According to r²SCAN, cubic B<sub>6</sub>Co<sub>23</sub> [Fm-3m, cubic] has a magnetization M of 1.2 μ_B/atom.

At the r²SCAN level, cubic ordered Ga<sub>0.25</sub>Al<sub>0.75</sub>P [P-43m, cubic] shows a magnetization M of 0.0 μ_B/atom.

According to r²SCAN, tetragonal Ba<sub>4</sub>O<sub>12</sub>PbSnTi<sub>2</sub> [P4/mmm, tetragonal] has a magnetization M of 0.0 μ_B/atom.

At the GGA-PBEsol level, tetragonal Al<sub>6</sub>MoZr [P4/mmm, tetragonal] shows a magnetization M of 0.0 μ_B/atom.

At the r²SCAN level, HfNF [Imma] shows a magnetization M of 0.0 μ_B/atom.